At the DD-r2SCAN level, a chlorine dopant on an oxygen site complexed with an oxygen monovacancy in alpha-Al$_{2}$O$_{3}$ (most stable geometry for each charge state) (remark: the pair may not be bound; the supercell may bias an open shell's anisotropy; not checked against measurements) shows a sensitivity of the defect formation energy to biaxial tensile strain in the (001) plane, charge state +2, electron chemical potential at the VBM of -206 meV/%, a rate of change of the formation energy with uniaxial-stress tensile strain along [100], q = +2, Fermi energy at the valence band edge, lowest value over orientations of -129 meV/% and a strain coefficient of the formation energy (tension positive) for uniaxial loading along [100] with free lateral relaxation, most positive over orientations, charge +2, Fermi level at E$_{V}$ of -33 meV/%.